Simulation summary

D023 zirconium trialuminide | GGA-PBE | average DOS within approximately ±0.4 eV of the Fermi level 0.271 states/eV per atom
ReRu3 [P63/mmc, #194] | rev-vdW-DF2 | average DOS within approximately ±0.4 eV of the Fermi level 0.729 states/eV per atom
Ti2CN [R-3m] | r²SCAN | average DOS within approximately ±0.4 eV of the Fermi level 0.308 states/eV per atom
TaVN2 [Pmm2, #25] | GGA-PBEsol | average DOS within approximately ±0.4 eV of the Fermi level 0.141 states/eV per atom
La3Ag2Au2Sn4 [Imm2] | GGA-PBEsol | average DOS within approximately ±0.4 eV of the Fermi level 0.305 states/eV per atom | La3Ag4Sn4–La3Au4Sn4 mixing energy (C2/m endmembers as reference) -3.747 meV/atom
TiMo [Cmmm, #65], neutral Ti antisite on the Mo site, 32-atom simulation cell | GGA-PBEsol | average DOS within approximately ±0.4 eV of the Fermi level 1.142 states/eV per atom
alpha-thallium, substitutional Sn impurity, -1% (0001) epitaxial strain, dopant fraction 1/36 | GGA-PBE | average DOS within approximately ±0.4 eV of the Fermi level 0.457 states/eV per atom
YAl2Ge2 [P-3m1, #164], Sb atom occupying a Ge lattice site, 1 out of 12 | GGA-PBEsol | average DOS within approximately ±0.4 eV of the Fermi level 0.321 states/eV per atom